Simulation summary

- tetragonal PdMn₂Ru (P4/mmm, no. 123): PET-OMat-S (machine-learned potential) (remark: doubtful: it relaxed to a cell whose proportions differ from the given one's by over 8%) atomic volume 14.1 Å3/atom